First-principles data

Compound, Case, Functional, Remark, Result
the aqueous oxidation of the Si-H bond of Si(SiH3)3-H (a cluster model of silicon) by H2O2 with HCl, "3 further explicit waters, etchant at 1 mol/L, its parts already together, one-step oxidation", LC-ωPBE-D3(BJ)/SMD//B3LYP-D4, this method missed its lab check, "Gibbs energy of the reactant complex relative to the separated reactants (25 °C) 28.4 kJ/mol; Gibbs energy of the transition state relative to the separated reactants (Si-O forms, H-O forms, Si-H breaks, O-O breaks and H transfer, 25 °C) 159.7 kJ/mol; Gibbs energy of the product complex relative to the separated reactants (25 °C) -393.7 kJ/mol"
"aqueous WO₂(OH)-OWO₂OH + OH⁻ reaction (W–O cleavage, WO₃ cluster model)", "4 further explicit waters, etchant at 1 mol/L, hydrolysis", r2SCAN-D4/SMD//B3LYP-D4, "this method missed its lab check; includes the metal's uptake of water; the metal may hold too few waters; forms with a further bridge, which can be much lower, were left out", "Gibbs energy of the reactant complex relative to the separated reactants (25 °C) -131.1 kJ/mol; Gibbs energy of the transition state relative to the separated reactants (W-O breaks, 25 °C) -90.5 kJ/mol; Gibbs energy of the product complex relative to the separated reactants (25 °C) -102.3 kJ/mol"
Ge–O bond rupture in GeH₃-OH on reaction with HF in aqueous medium, "3 further explicit waters, etchant at 1 mol/L, associative path", ωB97M-V/C-PCM//B3LYP-D4, this method missed its lab check, "Gibbs energy of the reactant complex relative to the separated reactants (25 °C) 14.6 kJ/mol; Gibbs energy of the first intermediate relative to the separated reactants (adduct, 25 °C) 69.4 kJ/mol; Gibbs energy of the second intermediate relative to the separated reactants (adduct, 25 °C) 2.2 kJ/mol; Gibbs energy of the product complex relative to the separated reactants (25 °C) 3.2 kJ/mol"
acidic hydrolysis of Ge(OH)₃-Cl with H₃O⁺ in aqueous solution (Ge–Cl bond scission), "3 further explicit waters, etchant at 1 mol/L, associative path", LC-ωPBE-D3(BJ)/SMD//B3LYP-D4, "this method missed its lab check; probably too high, as the hydronium must stay beside the bond", "Gibbs energy of the reactant complex relative to the separated reactants (25 °C) 32.5 kJ/mol; Gibbs energy of the first transition state relative to the separated reactants (Ge-O forms, 25 °C) 51.6 kJ/mol; Gibbs energy of the first intermediate relative to the separated reactants (adduct, 25 °C) 48.7 kJ/mol; Gibbs energy of the second intermediate relative to the separated reactants (adduct, 25 °C) 75.6 kJ/mol; Gibbs energy of the third transition state relative to the separated reactants (Ge-Cl breaks, 25 °C) 82.7 kJ/mol; Gibbs energy of the product complex relative to the separated reactants (25 °C) 57.3 kJ/mol"
the aqueous oxidation of the Ge-Ge bond of Ge(SiH3)2(OH)-GeH3 (a cluster model of SiGe) by peracetic acid, "3 further explicit waters, etchant at 1 mol/L, one-step oxidation", LC-ωPBE-D3(BJ)/SMD//B3LYP-D4, this method missed its lab check, "Gibbs energy of the reactant complex relative to the separated reactants (25 °C) 16.7 kJ/mol; Gibbs energy of the transition state relative to the separated reactants (3 Ge-O bonds form, Ge-Ge breaks and O-O breaks, 25 °C) 158.4 kJ/mol; Gibbs energy of the product complex relative to the separated reactants (25 °C) -352.4 kJ/mol"
the aqueous cleavage of the Si-N bond of Si(NH2)3-NHSi(NH2)3 (a cluster model of silicon nitride) by water, "3 further explicit waters, in pure water, associative path", ωB97M-V/C-PCM//B3LYP-D4, this method missed its lab check, "Gibbs energy of the reactant complex relative to the separated reactants (25 °C) 18.8 kJ/mol; Gibbs energy of the first transition state relative to the separated reactants (Si-O forms, 25 °C) 76.1 kJ/mol; Gibbs energy of the first intermediate relative to the separated reactants (adduct, 25 °C) 8.1 kJ/mol; Gibbs energy of the second transition state relative to the separated reactants (2 H transfers, 25 °C) 44.4 kJ/mol; Gibbs energy of the second intermediate relative to the separated reactants (adduct, 25 °C) 24.9 kJ/mol; Gibbs energy of the third transition state relative to the separated reactants (Si-N breaks, 25 °C) 43.3 kJ/mol"
the aqueous cleavage of the Si-H bond of Si(SiH3)3-H (a cluster model of silicon) by water (helped by HF), "3 further explicit waters, etchant at 1 mol/L, associative path", DLPNO-CCSD(T)/CBS//B3LYP-D4 plus ωB97M-V/SMD solvation, this method missed its lab check, "Gibbs energy of the reactant complex relative to the separated reactants (25 °C) 34.0 kJ/mol; Gibbs energy of the first transition state relative to the separated reactants (Si-O forms and 2 H transfers, 25 °C) 159.0 kJ/mol; Gibbs energy of the intermediate relative to the separated reactants (adduct, 25 °C) 145.9 kJ/mol; Gibbs energy of the product complex relative to the separated reactants (25 °C) -6.2 kJ/mol"
aqueous-phase Si–N bond breaking by H₃PO₄ in silicon nitride modeled by the Si(OH)₃-NH₂ cluster, "2 further explicit waters, etchant at 1 mol/L, associative path", PBE0-D3(BJ)/SMD//B3LYP-D4, this method missed its lab check, "Gibbs energy of the reactant complex relative to the separated reactants (25 °C) -24.0 kJ/mol; Gibbs energy of the first transition state relative to the separated reactants (Si-O forms, 25 °C) -6.3 kJ/mol; Gibbs energy of the intermediate relative to the separated reactants (adduct, 25 °C) -37.3 kJ/mol; Gibbs energy of the second transition state relative to the separated reactants (Si-N breaks, 25 °C) -10.1 kJ/mol; Gibbs energy of the product complex relative to the separated reactants (25 °C) -74.9 kJ/mol"
the aqueous cleavage of the Al-O bond of Al(OH)F(H2O)-OAl(OH)2(H2O) (a cluster model of Al2O3) by HCl, "3 further explicit waters, etchant at 1 mol/L, its parts already together, a path on which the metal first binds the new group", r2SCAN-D4/SMD//B3LYP-D4, "this method missed its lab check; includes the metal's uptake of water; the metal may hold too few waters; forms with a further bridge, which can be much lower, were left out", "Gibbs energy of the reactant complex relative to the separated reactants (25 °C) -67.5 kJ/mol; Gibbs energy of the first transition state relative to the separated reactants (Al-Cl forms, 25 °C) -23.3 kJ/mol; Gibbs energy of the intermediate relative to the separated reactants (with the bond whole and a new group other than water on the metal, 25 °C) -52.3 kJ/mol; Gibbs energy of the second transition state relative to the separated reactants (Al-O breaks, 25 °C) 3.9 kJ/mol; Gibbs energy of the product complex relative to the separated reactants (25 °C) -34.7 kJ/mol"
HF₂⁻-mediated Si–N bond breaking in the Si(OH)₃-NHSi(OH)₃ cluster model of silicon nitride in water, "3 further explicit waters, etchant at 1 mol/L, associative path", ωB97M-V/SMD//B3LYP-D4, this method missed its lab check, "Gibbs energy of the reactant complex relative to the separated reactants (25 °C) -0.3 kJ/mol; Gibbs energy of the first transition state relative to the separated reactants (Si-F forms, 25 °C) 44.3 kJ/mol; Gibbs energy of the intermediate relative to the separated reactants (adduct, 25 °C) -15.3 kJ/mol; Gibbs energy of the second transition state relative to the separated reactants (Si-N breaks, 25 °C) -6.2 kJ/mol; Gibbs energy of the product complex relative to the separated reactants (25 °C) -37.8 kJ/mol"
the aqueous cleavage of the Si-C bond of Si(OH)3-CH2SiH3 (a cluster model of SiC or SiCO) by acid hydrolysis with H3O⁺, "3 further explicit waters, etchant at 1 mol/L, dissociative path", LC-ωPBE-D3(BJ)/SMD//B3LYP-D4, "this method missed its lab check; probably too high, as the hydronium must stay beside the bond", "Gibbs energy of the reactant complex relative to the separated reactants (25 °C) 29.7 kJ/mol; Gibbs energy of the first transition state relative to the separated reactants (H transfer, 25 °C) 165.8 kJ/mol; Gibbs energy of the first intermediate relative to the separated reactants (with the bond whole, 25 °C) 147.6 kJ/mol; Gibbs energy of the second transition state relative to the separated reactants (Si-C breaks and H transfer, 25 °C) 157.7 kJ/mol; Gibbs energy of the second intermediate relative to the separated reactants (with the bond broken and nothing in its place, 25 °C) 144.3 kJ/mol; Gibbs energy of the third intermediate relative to the separated reactants (with the bond broken and nothing in its place, 25 °C) 126.6 kJ/mol"
HF₂⁻-mediated Si–N bond breaking in the Si(NH₂)₃-NHSiF₃ cluster model of silicon nitride in water, "3 further explicit waters, etchant at 1 mol/L, associative path", ωB97M-V/C-PCM//B3LYP-D4, this method missed its lab check, "Gibbs energy of the reactant complex relative to the separated reactants (25 °C) 28.6 kJ/mol; Gibbs energy of the first transition state relative to the separated reactants (Si-F forms, 25 °C) 61.1 kJ/mol; Gibbs energy of the first intermediate relative to the separated reactants (adduct, 25 °C) -25.7 kJ/mol; Gibbs energy of the second transition state relative to the separated reactants (2 H transfers, 25 °C) 50.2 kJ/mol; Gibbs energy of the second intermediate relative to the separated reactants (adduct, 25 °C) 48.4 kJ/mol; Gibbs energy of the product complex relative to the separated reactants (25 °C) -0.4 kJ/mol"
aqueous cleavage of the B-N bond of B(OH)2-NHBH2 (a cluster model of boron nitride) by HF with H3O⁺, "3 further explicit waters, etchant at 1 mol/L, its parts already together, associative path", LC-ωPBE-D3(BJ)/SMD//B3LYP-D4, this method missed its lab check, "Gibbs energy of the reactant complex relative to the separated reactants (25 °C) 25.4 kJ/mol; Gibbs energy of the first transition state relative to the separated reactants (B-F forms and H transfer, 25 °C) 64.3 kJ/mol; Gibbs energy of the first intermediate relative to the separated reactants (adduct, 25 °C) 40.3 kJ/mol; Gibbs energy of the second intermediate relative to the separated reactants (adduct, 25 °C) 20.8 kJ/mol; Gibbs energy of the third transition state relative to the separated reactants (H transfer, 25 °C) 51.8 kJ/mol; Gibbs energy of the third intermediate relative to the separated reactants (adduct, 25 °C) 34.5 kJ/mol"
aqueous cleavage of the Ti-N bond of Ti(OH)3-NHTi(OH)3 (a cluster model of the oxidised surface of a nitride of Ti) by NH2OH (by its O), "3 further explicit waters, etchant at 1 mol/L, a path on which the metal first binds the new group", LC-ωPBE-D3(BJ)/SMD//B3LYP-D4, "this method missed its lab check; includes the metal's uptake of water; the metal may hold too few waters; forms with a further bridge, which can be much lower, were left out", "Gibbs energy of the reactant complex relative to the separated reactants (25 °C) -15.2 kJ/mol; Gibbs energy of the first intermediate relative to the separated reactants (with the bond whole and a new group other than water on the metal, 25 °C) -4.4 kJ/mol; Gibbs energy of the second intermediate relative to the separated reactants (with the bond whole and a new group other than water on the metal, 25 °C) -38.1 kJ/mol; Gibbs energy of the product complex relative to the separated reactants (25 °C) -96.6 kJ/mol"
the aqueous cleavage of the Si-O bond of SiF3-OSi(OH)3 (a cluster model of SiO2) by water (helped by H2PO4⁻), "3 further explicit waters, etchant at 1 mol/L, associative path", ωB97M-V/C-PCM//B3LYP-D4, this method missed its lab check, "Gibbs energy of the reactant complex relative to the separated reactants (25 °C) -3.6 kJ/mol; Gibbs energy of the first intermediate relative to the separated reactants (adduct, 25 °C) -11.5 kJ/mol; Gibbs energy of the second intermediate relative to the separated reactants (adduct, 25 °C) -32.2 kJ/mol; Gibbs energy of the third intermediate relative to the separated reactants (adduct, 25 °C) 22.9 kJ/mol; Gibbs energy of the fourth transition state relative to the separated reactants (Si-O breaks, 25 °C) 24.0 kJ/mol; Gibbs energy of the product complex relative to the separated reactants (25 °C) 6.4 kJ/mol"
aqueous Si-Si bond oxidation by H₂O₂ with added HCl in the Si(SiH₃)(OH)₂-SiH₃ cluster used to model silicon, "3 further explicit waters, etchant at 1 mol/L, its parts already together, multistep oxidation", ωB97M-V/C-PCM//B3LYP-D4, this method missed its lab check, "Gibbs energy of the reactant complex relative to the separated reactants (25 °C) 10.9 kJ/mol; Gibbs energy of the intermediate relative to the separated reactants (adduct, 25 °C) 55.7 kJ/mol; Gibbs energy of the second transition state relative to the separated reactants (Si-O forms, Si-Si breaks, O-O breaks and H transfer, 25 °C) 84.7 kJ/mol; Gibbs energy of the product complex relative to the separated reactants (25 °C) -544.5 kJ/mol"
aqueous-phase silicon–nitrogen bond scission by OH⁻ in silicon oxynitride modeled as the Si(OSiH₃)₃-NHSiH₃ cluster, "3 further explicit waters, etchant at 1 mol/L, associative path", r2SCAN-D4/SMD//B3LYP-D4, this method missed its lab check, "Gibbs energy of the reactant complex relative to the separated reactants (25 °C) 29.2 kJ/mol; Gibbs energy of the first transition state relative to the separated reactants (Si-O forms, 25 °C) 38.0 kJ/mol; Gibbs energy of the first intermediate relative to the separated reactants (adduct, 25 °C) -1.4 kJ/mol; Gibbs energy of the second transition state relative to the separated reactants (H transfer, 25 °C) 27.4 kJ/mol; Gibbs energy of the second intermediate relative to the separated reactants (adduct, 25 °C) 19.9 kJ/mol; Gibbs energy of the product complex relative to the separated reactants (25 °C) -40.1 kJ/mol"
HF₂⁻-mediated Si–N bond breaking in the Si(NH₂)₂F-NHSiH₃ cluster model of silicon nitride in water, "3 further explicit waters, etchant at 1 mol/L, associative path", PBE0-D3(BJ)/SMD//B3LYP-D4, this method missed its lab check, "Gibbs energy of the reactant complex relative to the separated reactants (25 °C) 19.6 kJ/mol; Gibbs energy of the first transition state relative to the separated reactants (Si-F forms, 25 °C) 42.4 kJ/mol; Gibbs energy of the first intermediate relative to the separated reactants (adduct, 25 °C) -31.0 kJ/mol; Gibbs energy of the second transition state relative to the separated reactants (Si-F forms, 25 °C) 26.0 kJ/mol; Gibbs energy of the second intermediate relative to the separated reactants (adduct, 25 °C) -4.7 kJ/mol; Gibbs energy of the third transition state relative to the separated reactants (H transfer, 25 °C) 7.7 kJ/mol"
aqueous cleavage of the Si-Si bond of SiH3-SiH3 (a cluster model of silicon) by F⁻, "3 further explicit waters, etchant at 1 mol/L, associative path", r2SCAN-D4/SMD//B3LYP-D4, this method missed its lab check, "Gibbs energy of the reactant complex relative to the separated reactants (25 °C) 29.3 kJ/mol; Gibbs energy of the first transition state relative to the separated reactants (Si-F forms, 25 °C) 58.1 kJ/mol; Gibbs energy of the first intermediate relative to the separated reactants (adduct, 25 °C) 56.8 kJ/mol; Gibbs energy of the second intermediate relative to the separated reactants (with the bond broken and a new group on the center, 25 °C) 93.9 kJ/mol; Gibbs energy of the third intermediate relative to the separated reactants (with the bond broken and a new group on the center, 25 °C) 80.1 kJ/mol; Gibbs energy of the fourth transition state relative to the separated reactants (H transfer, 25 °C) 82.5 kJ/mol"
"aqueous Si(OH)₃-OSi(OH)₃ + OH⁻ reaction (Si–O cleavage, SiO₂ cluster model)", "1 further explicit water, etchant at 1 mol/L, associative path", PBE0-D3(BJ)/SMD//B3LYP-D4, "this method missed its lab check; with so few waters the separated reactants lie too high, so the etchant seems too reactive", "Gibbs energy of the reactant complex relative to the separated reactants (25 °C) -57.9 kJ/mol; Gibbs energy of the first transition state relative to the separated reactants (Si-O forms, 25 °C) 0.6 kJ/mol; Gibbs energy of the intermediate relative to the separated reactants (adduct, 25 °C) -29.9 kJ/mol; Gibbs energy of the second transition state relative to the separated reactants (Si-O breaks, 25 °C) -9.3 kJ/mol; Gibbs energy of the product complex relative to the separated reactants (25 °C) -44.6 kJ/mol"
aqueous oxidation of the Si-P bond of SiH2(OH)-PH2 (a cluster model of phosphorus-doped silicon) by H2O2, "3 further explicit waters, etchant at 1 mol/L, multistep oxidation", ωB97M-V/SMD//B3LYP-D4, this method missed its lab check, "Gibbs energy of the reactant complex relative to the separated reactants (25 °C) 27.2 kJ/mol; Gibbs energy of the first intermediate relative to the separated reactants (adduct, 25 °C) 79.5 kJ/mol; Gibbs energy of the second transition state relative to the separated reactants (H transfer, 25 °C) 87.1 kJ/mol; Gibbs energy of the second intermediate relative to the separated reactants (adduct, 25 °C) 43.6 kJ/mol; Gibbs energy of the third transition state relative to the separated reactants (P-O forms, Si-P breaks, O-O breaks and 2 H transfers, 25 °C) 106.1 kJ/mol; Gibbs energy of the product complex relative to the separated reactants (25 °C) -396.5 kJ/mol"
Hf–O bond cleavage in the hafnium silicate cluster model Hf(OH)₃–OSi(OH)₃ by HF with H₃O⁺ in aqueous solution, "3 further explicit waters, etchant at 1 mol/L, its parts already together, a path on which the metal first binds the new group", ωB97M-V/C-PCM//B3LYP-D4, "this method missed its lab check; includes the metal's uptake of water; the metal may hold too few waters; forms with a further bridge, which can be much lower, were left out", "Gibbs energy of the reactant complex relative to the separated reactants (25 °C) -101.0 kJ/mol; Gibbs energy of the first transition state relative to the separated reactants (Hf-F forms, 25 °C) -74.1 kJ/mol; Gibbs energy of the first intermediate relative to the separated reactants (with the bond whole and a new group other than water on the metal, 25 °C) -163.6 kJ/mol; Gibbs energy of the second transition state relative to the separated reactants (H transfer, 25 °C) -109.7 kJ/mol; Gibbs energy of the second intermediate relative to the separated reactants (with the bond whole and a new group other than water on the metal, 25 °C) -122.0 kJ/mol; Gibbs energy of the third transition state relative to the separated reactants (Hf-O breaks, 25 °C) -86.8 kJ/mol"
aqueous cleavage of the Si-O bond of Si(OPO(OH)2)(OSiH3)2-OSiH3 (a cluster model of SiO2) by F⁻, "3 further explicit waters, etchant at 1 mol/L, associative path", ωB97M-V/SMD//B3LYP-D4, this method missed its lab check, "Gibbs energy of the reactant complex relative to the separated reactants (25 °C) -18.1 kJ/mol; Gibbs energy of the first transition state relative to the separated reactants (Si-F forms and H transfer, 25 °C) 1.1 kJ/mol; Gibbs energy of the intermediate relative to the separated reactants (adduct, 25 °C) -25.1 kJ/mol; Gibbs energy of the second transition state relative to the separated reactants (Si-O breaks and H transfer, 25 °C) -1.0 kJ/mol; Gibbs energy of the product complex relative to the separated reactants (25 °C) -15.3 kJ/mol"
Si–N bond scission by aqueous HF/HCl in the SiN_x model cluster Si(OH)₃-NH₂, "3 further explicit waters, etchant at 1 mol/L, its parts already together, associative path", PBE0-D3(BJ)/SMD//B3LYP-D4, this method missed its lab check, "Gibbs energy of the reactant complex relative to the separated reactants (25 °C) -31.4 kJ/mol; Gibbs energy of the first transition state relative to the separated reactants (Si-F forms and H transfer, 25 °C) -11.3 kJ/mol; Gibbs energy of the intermediate relative to the separated reactants (adduct, 25 °C) -52.7 kJ/mol; Gibbs energy of the second transition state relative to the separated reactants (Si-N breaks, 25 °C) -33.7 kJ/mol; Gibbs energy of the product complex relative to the separated reactants (25 °C) -112.3 kJ/mol"
the aqueous cleavage of the Ta-N bond of TaO(OH)2-NHTaO(OH)2 (a cluster model of the oxidised surface of a nitride of Ta) by F⁻, "3 further explicit waters, etchant at 1 mol/L, a path on which the metal first binds the new group", PBE0-D3(BJ)/SMD//B3LYP-D4, "this method missed its lab check; includes the metal's uptake of water; the metal may hold too few waters; forms with a further bridge, which can be much lower, were left out", "Gibbs energy of the reactant complex relative to the separated reactants (25 °C) -65.3 kJ/mol; Gibbs energy of the first transition state relative to the separated reactants (Ta-F forms and H transfer, 25 °C) -50.7 kJ/mol; Gibbs energy of the intermediate relative to the separated reactants (with the bond whole and a new group other than water on the metal, 25 °C) -124.7 kJ/mol; Gibbs energy of the second transition state relative to the separated reactants (Ta-N breaks, 25 °C) -82.9 kJ/mol; Gibbs energy of the product complex relative to the separated reactants (25 °C) -152.9 kJ/mol"
"the aqueous cleavage of the In-O bond of In(OH)2(H2O)-OGa(OH)2(H2O) (a cluster model of an oxide of In, Ga, Zn or Sn, such as IGZO or ITO) by HCl", "3 further explicit waters, etchant at 1 mol/L, its parts already together, a path on which the metal first binds the new group", ωB97M-V/C-PCM//B3LYP-D4, "this method missed its lab check; includes the metal's uptake of water; the metal may hold too few waters; forms with a further bridge, which can be much lower, were left out", "Gibbs energy of the reactant complex relative to the separated reactants (25 °C) -116.3 kJ/mol; Gibbs energy of the first transition state relative to the separated reactants (In-Cl forms, 25 °C) -73.2 kJ/mol; Gibbs energy of the intermediate relative to the separated reactants (with the bond whole and a new group other than water on the metal, 25 °C) -139.2 kJ/mol; Gibbs energy of the second transition state relative to the separated reactants (In-O breaks, 25 °C) -97.0 kJ/mol; Gibbs energy of the product complex relative to the separated reactants (25 °C) -92.8 kJ/mol"
aqueous cleavage of the Si-Si bond of SiH(OH)-SiH2 in the ring SiH(OH)(SiH2)3 (a cluster model of amorphous silicon) by F⁻, "3 further explicit waters, etchant at 1 mol/L, associative path", r2SCAN-D4/SMD//B3LYP-D4, this method missed its lab check, "Gibbs energy of the reactant complex relative to the separated reactants (25 °C) 13.9 kJ/mol; Gibbs energy of the first transition state relative to the separated reactants (Si-F forms, 25 °C) 33.7 kJ/mol; Gibbs energy of the first intermediate relative to the separated reactants (adduct, 25 °C) 17.1 kJ/mol; Gibbs energy of the second intermediate relative to the separated reactants (with the bond broken and a new group on the center, 25 °C) -11.0 kJ/mol; Gibbs energy of the third transition state relative to the separated reactants (H transfer, 25 °C) -6.4 kJ/mol; Gibbs energy of the product complex relative to the separated reactants (25 °C) -105.1 kJ/mol"
the aqueous cleavage of the Si-N bond of Si(NH2)F2-N(SiH3)2 (a cluster model of silicon nitride) by water, "3 further explicit waters, in pure water, associative path", ωB97M-V/SMD//B3LYP-D4, this method missed its lab check, "Gibbs energy of the reactant complex relative to the separated reactants (25 °C) 20.7 kJ/mol; Gibbs energy of the first transition state relative to the separated reactants (Si-O forms, 25 °C) 33.1 kJ/mol; Gibbs energy of the first intermediate relative to the separated reactants (adduct, 25 °C) 23.7 kJ/mol; Gibbs energy of the second transition state relative to the separated reactants (3 H transfers, 25 °C) 29.4 kJ/mol; Gibbs energy of the second intermediate relative to the separated reactants (adduct, 25 °C) -21.8 kJ/mol; Gibbs energy of the third transition state relative to the separated reactants (Si-O forms, 25 °C) -5.0 kJ/mol"
Ge–O bond cleavage in Ge(OH)₂F-OGe(OH)₃ (a cluster model of GeO₂) by F⁻ in aqueous solution, "3 further explicit waters, etchant at 1 mol/L, associative path", ωB97M-V/SMD//B3LYP-D4, this method missed its lab check, "Gibbs energy of the reactant complex relative to the separated reactants (25 °C) 1.5 kJ/mol; Gibbs energy of the first transition state relative to the separated reactants (Ge-F forms, 25 °C) 7.0 kJ/mol; Gibbs energy of the first intermediate relative to the separated reactants (adduct, 25 °C) -29.6 kJ/mol; Gibbs energy of the second transition state relative to the separated reactants (Ge-O forms, 25 °C) 1.0 kJ/mol; Gibbs energy of the second intermediate relative to the separated reactants (adduct, 25 °C) -11.0 kJ/mol; Gibbs energy of the third transition state relative to the separated reactants (2 H transfers, 25 °C) 21.0 kJ/mol"
H₃PO₄-promoted aqueous-phase hydrolysis of the Si-N linkage in the Si(OH)₃-N(CH₃)₂ cluster representing SiCN, "3 further explicit waters, etchant at 1 mol/L, associative path", r2SCAN-D4/SMD//B3LYP-D4, this method missed its lab check, "Gibbs energy of the reactant complex relative to the separated reactants (25 °C) -33.9 kJ/mol; Gibbs energy of the first transition state relative to the separated reactants (Si-O forms, 25 °C) -15.5 kJ/mol; Gibbs energy of the first intermediate relative to the separated reactants (adduct, 25 °C) -19.8 kJ/mol; Gibbs energy of the second intermediate relative to the separated reactants (adduct, 25 °C) -25.2 kJ/mol; Gibbs energy of the third transition state relative to the separated reactants (Si-N breaks and H transfer, 25 °C) -12.3 kJ/mol; Gibbs energy of the product complex relative to the separated reactants (25 °C) -112.4 kJ/mol"
"Si(OH)₃-NH₂ + N(CH₃)₄⁺/OH⁻ reaction in water (Si–N cleavage, silicon nitride cluster model)", "3 further explicit waters, etchant at 1 mol/L, its parts already together, associative path", r2SCAN-D4/SMD//B3LYP-D4, this method missed its lab check, "Gibbs energy of the reactant complex relative to the separated reactants (25 °C) -16.9 kJ/mol; Gibbs energy of the first transition state relative to the separated reactants (Si-O forms, 25 °C) 35.3 kJ/mol; Gibbs energy of the first intermediate relative to the separated reactants (adduct, 25 °C) 17.1 kJ/mol; Gibbs energy of the second transition state relative to the separated reactants (H transfer, 25 °C) 16.2 kJ/mol; Gibbs energy of the second intermediate relative to the separated reactants (adduct, 25 °C) -6.8 kJ/mol; Gibbs energy of the third intermediate relative to the separated reactants (adduct, 25 °C) -12.4 kJ/mol"
aqueous cleavage of the Si-O bond of Si(CH3)2-O in the ring Si(CH3)2O(SiH2O)2 (a cluster model of a low-k organosilicate) by OH⁻, "3 further explicit waters, etchant at 1 mol/L, associative path", ωB97M-V/C-PCM//B3LYP-D4, this method missed its lab check, "Gibbs energy of the reactant complex relative to the separated reactants (25 °C) 42.1 kJ/mol; Gibbs energy of the first transition state relative to the separated reactants (Si-O forms, 25 °C) 59.2 kJ/mol; Gibbs energy of the intermediate relative to the separated reactants (adduct, 25 °C) 39.9 kJ/mol; Gibbs energy of the second transition state relative to the separated reactants (Si-O breaks, 25 °C) 42.3 kJ/mol; Gibbs energy of the product complex relative to the separated reactants (25 °C) -17.3 kJ/mol"